First-principles data

Q: What does r²SCAN give for a sodium chloride(211) slab [Fm-3m, no. 225] (16.0 Å thick slab, relaxed (1×1) surface cell, cleaved between planes 1.14 Å apart, both surfaces terminated by Na and Cl) (remark: may be a surface state)?
A: The energy to raise an electron from the highest filled state to the vacuum level is 7.00 eV.

Task: estimate the r²SCAN result for the (0001) surface of Si3N4 [P63/m] (β-Si3N4-type structure, 17.4 Å slab, relaxed in the 1×1 cell, cut between atomic planes 1.45 Å apart, with Si and N outermost on both sides) (remark: may depend on the slab's thickness; may be a surface state).
Answer: energy to raise an electron from the highest filled state to the vacuum level 6.24 eV

Q: What does r²SCAN give for cleavage fracture on a (100) plane decorated with P_Si substitutional defects in silicon [Fd-3m, no. 227] (P coverage 1.69 atoms nm⁻² or 1 per 4 primitive 1×1 cells, no net cell charge, cleavage through a 1.36 Å interlayer gap, P on the relaxed free surface after separation) (remark: may be a surface state)?
A: The vacuum-referenced binding energy of the highest occupied state of the P-bearing face is 5.20 eV.